First-principles data

compound  symmetry  functional  total magnetic moment per atom [μ_B/atom]
LuHg2  P6/mmm  r²SCAN  0.00
Cs2Sn2O3  I4/mmm  r²SCAN+rVV10  0.00
KTiO2  R-3m  r²SCAN+rVV10  0.00
Zr2TcAl  P4/mmm  r²SCAN  0.00
Zr4C3O  Pm-3m  r²SCAN  0.00
Y3Ni4B4C3  I4/mmm  r²SCAN+rVV10  0.00
zinc tetracyanoplatinate  Cccm  r²SCAN  0.00
Rb2KLuF6  P21/c  r²SCAN+rVV10  0.00